At the r2SCAN (our DFT code, relaxing) level, the (110) twist boundary (Σ = 3) of copper with S occupying the spacious Cu site shows a segregation energy per defect of -0.613 eV and an excess volume of 0.864 Å. According to PET-MAD (a learned potential, grain ang: 20, relaxed ang: 14), the Ru (10-12) GB with V_Ru (tight site, 3× cell) has a segregation energy per defect of -0.909 eV, a boundary energy of 1.16 J/m² and an excess volume of 0.185 Å. At the PET-MAD (a learned potential) level, a Σ13(510) Cu grain boundary with O at interstitial site 2 and substitutional S at the tight site shows a segregation energy per defect of -0.978 eV, a boundary energy of -0.0325 J/m² and an excess volume of 0.885 Å. According to PET-MAD (a learned potential), a (10-11) grain boundary in ruthenium modeled in a 2-fold cell with oxygen occupying interstice 3 and replacing the host atom at the compressed site has a segregation energy per defect of -0.797 eV, a boundary energy of -0.569 J/m² and an excess volume of 0.678 Å. At the DFT (r2SCAN) level, the O-decorated Σ3(111) boundary in Mo (interstitial position 3, 2× supercell) shows a segregation energy per defect of -1.89 eV, an excess volume of 0.480 Å and a specific resistance of 0.9359 fΩ m². At the PET-MAD (a learned potential, grain ang: 15, relaxed ang: 11) level, a Σ13(320) grain boundary in Rh with S in hole 1 and Si for its roomy atom and P for its tight atom shows a segregation energy per defect of -1.29 eV, a boundary energy of -0.951 J/m² and an excess volume of 1.72 Å. At the r2SCAN (our DFT code, relaxing) level, a Σ7 twist (111) grain boundary in Rh with H in hole 1 and S in hole 3 and H for its roomy atom and P for its tight atom shows a segregation energy per defect of -0.812 eV, an excess volume of 0.782 Å and a specific resistance of 0.4144 fΩ m². At the PET-MAD (a learned potential) level, a Ru (10-12) grain boundary with interstitial C at site 2 and substitutional S at the loose site shows a segregation energy per defect of -0.414 eV, a boundary energy of -0.0332 J/m² and an excess volume of 1.35 Å. At the PET-MAD (a learned potential) level, a Σ13(510) W grain boundary with F substituted at the tight site shows a segregation energy per defect of -2.92 eV and an excess volume of 0.708 Å. According to PET-MAD (a learned potential), a Σ19(331) iridium grain boundary containing an interstitial nitrogen impurity at site 1 has a segregation energy per defect of -0.888 eV, a boundary energy of 0.428 J/m² and an excess volume of 0.805 Å. According to PET-MAD (a learned potential), the Σ5(210) Rh tilt boundary decorated with S at the open substitutional site has a segregation energy per defect of -2.14 eV and an excess volume of 0.957 Å. According to PET-MAD (a learned potential), a Σ13(510) grain boundary in Cu with C in hole 1 and C for its roomy atom and S for its tight atom has a segregation energy per defect of -0.891 eV and an excess volume of 1.25 Å. According to PET-MAD (a learned potential), a Σ5(310) grain boundary in Ir with B in hole 1 and C in hole 2 has a segregation energy per defect of -1.50 eV, a boundary energy of -0.512 J/m² and an excess volume of 0.700 Å. At the r2SCAN (our DFT code, relaxing) level, the Rh Σ11(113) grain boundary with P at interstitial site 1 shows a segregation energy per defect of -0.971 eV, a boundary energy of -0.808 J/m², an excess volume of 0.918 Å and a specific resistance of 0.5141 fΩ m². At the LDA (Quantum ESPRESSO, on a learned potential's structure) level, a Σ3(112) grain boundary in Mo with substitutional S at the tight site (2-fold supercell) shows a segregation energy per defect of -0.857 eV. According to DFT (r2SCAN), a Σ19(331) grain boundary in Ir with Si in hole 1 has a segregation energy per defect of -1.24 eV, a boundary energy of 0.19 J/m², an excess volume of 0.828 Å and a specific resistance of 0.7391 fΩ m².